- bare Ru(0001) versus AlN(0001), with NH2 on three in four of the top Al atoms and NH3 on the rest, initial uptake of tricarbonyl(trimethylenemethane)ruthenium after the inhibitor aniline (100 Pa; a full layer wherever it stays), precursor at 10 Pa: transition-state theory on optB88-vdW//r2SCAN+rVV10 (no better than guessing on published processes) (remark: r2SCAN+rVV10 missed its lab check on sticking probabilities; first steps on ideal surfaces, not a film's selectivity; this approach missed its lab check on selectivity; uptake on AlN may be too low; uptake on Ru(0001) may be too high) log10 of the ratio of the uptake rate on Ru(0001) to that on AlN at 150 °C 16.9, log10 of the ratio of the uptake rate on Ru(0001) to that on AlN at 250 °C 14.4, log10 of the ratio of the uptake rate on Ru(0001) to that on AlN at 350 °C 12.6